{"compound": "bare Mo(110) versus hydroxylated wurtzite ZnO(0001), with 5.6 bridging OH per nm²", "system": "initial uptake of MoO2Cl2 with no inhibitor, precursor partial pressure 10 Pa", "method": "transition-state theory on optB88-vdW//r2SCAN+rVV10 (no better than guessing on published processes)", "remark": "r2SCAN+rVV10 missed its lab check on sticking probabilities; first steps on ideal surfaces, not a film's selectivity; this approach missed its lab check on selectivity; uptake on Mo(110) may be too high; uptake on ZnO may be too high", "log10 of the uptake rate ratio of Mo(110) to ZnO at 250 °C": 0.0, "log10 of the uptake rate ratio of Mo(110) to ZnO at 400 °C": 0.0, "log10 of the uptake rate ratio of Mo(110) to ZnO at 550 °C": 0.0}